| compound | system | method | result |
|---|---|---|---|
| neutral Mn atom interacting with a neutral Rh atom in vacuum | lowest-energy state found, μ > 0 for Rh(δ+) polarity | scalar-relativistic r2SCAN | dipole at 0.6 Å internuclear separation -1.35 D; dipole at 0.7 Å internuclear separation -1.03 D; dipole at 0.8 Å internuclear separation -1.01 D; dipole at 0.9 Å internuclear separation -0.99 D; dipole at 1 Å internuclear separation -1.08 D; dipole at 1.1 Å internuclear separation -0.32 D |
| an isolated pair of neutral Zn and Cd atoms | lowest electronic state found, positive if the Cd end is positive | scalar-relativistic r2SCAN | dipole at 1.4 Å internuclear separation 0.03 D; dipole at 1.5 Å internuclear separation -0.18 D; dipole at 1.6 Å internuclear separation -0.16 D; dipole at 1.8 Å internuclear separation -0.12 D; dipole at 2 Å internuclear separation -0.08 D; dipole at 2.2 Å internuclear separation -0.06 D |